KCo2TeO6 in #182
functional: r²SCAN+rVV10
largest atomic magnetic moment: 2.54 Bohr magnetons
spontaneous magnetization: 0.00 T
magnetic energy difference ΔE = E_other − E_FM (lowest-energy other order): -1 meV per magnetic atom

SrCoTi2O6 in #146
functional: r²SCAN+U
largest atomic magnetic moment: 2.63 Bohr magnetons
spontaneous magnetization: 0.00 T
magnetic energy difference ΔE = E_other − E_FM (lowest-energy other order): -2 meV per magnetic atom

Co2V3O8 in #148
functional: r²SCAN+U
largest atomic magnetic moment: 2.47 Bohr magnetons
spontaneous magnetization: 0.25 T
magnetic energy difference ΔE = E_other − E_FM (lowest-energy other order): -29 meV per magnetic atom

HfVF6 in #225
functional: HSE
largest atomic magnetic moment: 2.29 Bohr magnetons
spontaneous magnetization: 0.00 T
magnetic energy difference ΔE = E_other − E_FM (lowest-energy other order): -1 meV per magnetic atom